1. amorphous InGaZnO4, Zn atom (bonded to 5 O; to 4 O without the defect; 3.84 Å from the defect) at an O vacancy holding one H (charge +1; as H on metal; the missing O was bonded to 1 In, 1 Ga and 2 Zn; nearest metals Ga at 1.9 Å, In at 2.3 Å, Zn at 2.6 Å, Zn at 3.1 Å and In at 3.6 Å): HSE06 on r2SCAN geometries (remark: such values missed their lab check; a learned potential made the glass; includes a lasting rearrangement of the glass) electric quadrupole interaction constant C_Q(⁶⁷Zn) -22.4 MHz